DFT results

With vdW-DF2, we obtain for the neutral Li interstitial in Br6CsIn2La (space group No. 146) (40-atom cell, from the pure elements) (remark: doubtful: it includes the strain energy of another functional's geometry) a formation energy of -0.61 eV.
With PBEsol, we obtain for Cd3CsLiO4 (space group No. 8) a shortest distance between two atoms of 1.955 Å.